DFT results

With r2SCAN, we obtain for SrPdSi3 (space group I4mm) a density of states within about 0.4 eV of the Fermi level of 0.313 states/eV per atom.
With MN15-L, we obtain for Zr substituting for Al in C11b Cr2Al (space group I4/mmm) (1 in 9) a density of states within about 0.4 eV of the Fermi level of 0.706 states/eV per atom.
With r²SCAN+SOC, we obtain for Hf2ZrTi3Sn3 (space group Amm2, No. 38) a density of states within about 0.4 eV of the Fermi level of 0.648 states/eV per atom and an energy of mixing from ZrTiSn and HfTiSn in the P-62m structure of 0.363 meV/atom.
Calculations on an As atom occupying a P lattice site in Hf2PSe (space group R3m, No. 160) (dopant: As, 25%) with LDA yield a density of states within about 0.4 eV of the Fermi level of 0.569 states/eV per atom.
Calculations on Y2Mg3Si2 (space group P-1) with r2SCAN yield a density of states within about 0.4 eV of the Fermi level of 0.447 states/eV per atom.
With r²SCAN+D3(BJ)-ATM, we obtain for P substituting for S in Sc4ZnS2 (space group P21/m) (1 in 8) a density of states within about 0.4 eV of the Fermi level of 0.597 states/eV per atom.
Calculations on SrFeRhAs2 (space group I-4m2, No. 119) with optB88-vdW yield a density of states within about 0.4 eV of the Fermi level of 0.608 states/eV per atom.
Calculations on a neutral Hf-site vacancy (next to 8 Cu) in Hf3RuCu2 (space group P4/mmm, No. 123) (24-atom supercell) with PBEsol yield a density of states within about 0.4 eV of the Fermi level of 0.773 states/eV per atom.
Calculations on a neutral Mo-site vacancy in MoPtNi2 (space group I4/mmm, No. 139) (32-atom supercell) with PBEsol yield a density of states within about 0.4 eV of the Fermi level of 0.877 states/eV per atom.
Calculations on a neutral Nb-site vacancy in Nb2V3Al (space group R-3m, No. 166) (24-atom supercell) with vdW-DF2 yield a density of states within about 0.4 eV of the Fermi level of 1.213 states/eV per atom.
Calculations on Y2Au2Sn (space group P42/mnm, No. 136) with HSE06 yield a density of states within about 0.4 eV of the Fermi level of 0.358 states/eV per atom.
With r2SCAN, we obtain for a neutral Ta vacancy in TaIr5 (space group Cmmm) (36-atom cell) a density of states within about 0.4 eV of the Fermi level of 0.739 states/eV per atom.
Calculations on Hf2ZrNbN4 (space group P-6m2, No. 187) with WC yield a density of states within about 0.4 eV of the Fermi level of 0.346 states/eV per atom.
Calculations on Nb2CuZn3 (space group P63/mmc) with vdW-DF-cx yield a density of states within about 0.4 eV of the Fermi level of 0.861 states/eV per atom.
With r²SCAN-L, we obtain for CsCl-type TiRu a density of states within about 0.4 eV of the Fermi level of 0.288 states/eV per atom.
Calculations on a Si atom occupying an As lattice site in Ta4AuC2As (space group P-6m2, No. 187) (1 of 4 replaced) with PBEsol yield a density of states within about 0.4 eV of the Fermi level of 0.372 states/eV per atom.
Calculations on Zr2TaNbTe8 (space group P-3m1, No. 164) with HSEsol yield a density of states within about 0.4 eV of the Fermi level of 0.392 states/eV per atom.
Calculations on Ba2YZrO6 (space group C2/m) with r²SCAN+D3(BJ) yield a density of states within about 0.4 eV of the Fermi level of 0.925 states/eV per atom.
With HSE06, we obtain for a neutral Y-site vacancy in Mg3YZn3 (space group P63/m, No. 176) (28-atom supercell) a density of states within about 0.4 eV of the Fermi level of 0.382 states/eV per atom.
Calculations on a Nb atom occupying a Sn lattice site in cobalt distannide (CoSn2) (space group I4/mcm, No. 140) (dopant: Nb, 25%) with HSE06 yield a density of states within about 0.4 eV of the Fermi level of 0.415 states/eV per atom.
Calculations on a neutral O-site vacancy in quadruple perovskite Fe4Cu3CdO12 (40-atom supercell) with GAM yield a density of states within about 0.4 eV of the Fermi level of 0.339 states/eV per atom, a spin polarisation near the Fermi level of -5.61 %, a net spin moment of the cell of 28.13 μB and a largest spin moment on one atom of 3.584 μB.
With r²SCAN+rVV10, we obtain for tungsten(IV) sulfide (WS2) (space group Pmn21, No. 31) a density of states within about 0.4 eV of the Fermi level of 0.272 states/eV per atom.
With optPBE-vdW, we obtain for TiW4Si10 (space group I4/mmm, No. 139) a density of states within about 0.4 eV of the Fermi level of 0.205 states/eV per atom.
With HSE06, we obtain for a Sn atom occupying an Al lattice site (site 3 of 5) in Ba2Al7Ge (space group P-4m2, No. 115) (1 of 28 replaced) a density of states within about 0.4 eV of the Fermi level of 0.227 states/eV per atom.
With HSE03, we obtain for a Sc atom occupying a vanadium lattice site (12-fold site) in V3B2 (space group P4/mbm, No. 127) (1 of 18 replaced) a density of states within about 0.4 eV of the Fermi level of 0.366 states/eV per atom.
Calculations on Ga substituting for Si (10-fold site) in Y5Si3 (space group Fmmm) (1 in 12) with OFR2 yield a density of states within about 0.4 eV of the Fermi level of 1.058 states/eV per atom.
With AM05, we obtain for a Ga atom occupying a B lattice site in ZrCo2BSi (space group I4mm, No. 107) (1 of 5 replaced) a density of states within about 0.4 eV of the Fermi level of 0.587 states/eV per atom.
Calculations on CaFeNiSi2 (space group I-4m2) with PBEsol yield a density of states within about 0.4 eV of the Fermi level of 0.587 states/eV per atom.
Calculations on a Cu atom occupying a Zn lattice site in Mg5ZnGa2 (space group P63/mmc, No. 194) (1 of 6 replaced) with HSE06 yield a density of states within about 0.4 eV of the Fermi level of 0.239 states/eV per atom.
Calculations on a Li atom occupying a Ge lattice site in Ti5Ge3 (space group P63/mcm, No. 193) (dopant: Li, 8.33%) with LDA yield a density of states within about 0.4 eV of the Fermi level of 0.837 states/eV per atom.
With HSE06, we obtain for NaUO4 (space group R-3m, No. 166) a density of states within about 0.4 eV of the Fermi level of 0.182 states/eV per atom.
With r2SCAN, we obtain for a neutral Zn-site vacancy (site 6 of 7) in CaPdZn11 (space group P-1, No. 2) (26-atom supercell) a density of states within about 0.4 eV of the Fermi level of 0.317 states/eV per atom.